{"formula": "Na3B6O10Br", "sg": "Pnma", "xc": "r2SCAN + spin-orbit coupling", "energy separation of the spin-split valence bands [meV]": 0.00, "α (VB spin splitting) [eV Å]": 0.00, "energy separation of the spin-split conduction bands [meV]": 0.00, "linear spin-splitting coefficient of the conduction band [eV Å]": 0.00}
{"formula": "CrFr3H6", "sg": "Fm-3m", "xc": "r2SCAN shifted to the HSE06 gap", "RI (long-wavelength limit)": 1.82, "clamped-ion dielectric permittivity ε(∞)": 3.33, "refractive index at a wavelength of 589 nm": 1.87, "Abbe coefficient": 27, "E_onset (direct absorption, α = 1/μm) [eV]": 4.45, "calculated energy difference ΔE (absorption onset minus band gap) [eV]": 0.34}